First-principles data

W3MoS4Se2Te2 (P3m1), neutral Mo-on-Se antisite (site 2 of 2), 36-atom cell | r2SCAN+rVV10 (remark: doubtful: the moment doesn't fit the electron count, so bands are partly filled on this k-mesh) | M_tot per cell 1.7 μB | max. atomic spin moment ms 1.518 μB
8H-ZnS (P6_3mc, #186), I substituting for S (I_{S}) (site 4 of 4), 3.12% I-doped | DFT (r2SCAN) (remark: doubtful: the moment doesn't fit the electron count, so bands are partly filled on this k-mesh) | M_tot per cell 0.778 μB | max. atomic spin moment ms 0.050 μB